Calculated properties

When BaSi2 (Pnma) is measured, the band gap is 1.3 eV (orthorhombic BaSi2 type, 300 K, indirect). According to PBEsol, orthorhombic BaSi2 [Pnma] has a calculated width of the largest electronic gap close to E_F of 0.630 eV and a calculated energy separation between the highest filled and lowest empty states of 0.630 eV. At the HISS level, the (11-20) facet of CdInAsS [No. 160] (slab thickness = 10.6 Å) shows a calculated E_g^dir of 2.055 eV.